Calculated properties

a-InGaZnO4 model prepared by cooling at 3 K/ps, O atom (bonded to 3 Ga; 2.87 Å from the defect) at an O vacancy holding one H (charge -1; as H on metal; the missing O was bonded to 1 In and 2 Ga; nearest metals Ga at 1.6 Å, In at 1.6 Å, Ga at 2.2 Å, In at 3.1 Å and Ga at 3.6 Å) | r2SCAN (remark: not checked against measurements; a learned potential made the glass; metals trap two of the electrons, and in HSE06 such forms are almost never as stable as charge +1; without the cell's charged background, about 0.2 eV higher per unit of positive charge; with the core hole its sign may differ) | initial-state chemical shift of the O 1s binding energy from its mean in the defect-free film: 0.55 eV | O 1s binding energy shift without final-state effects, relative to the same atom in the absence of the defect: -0.27 eV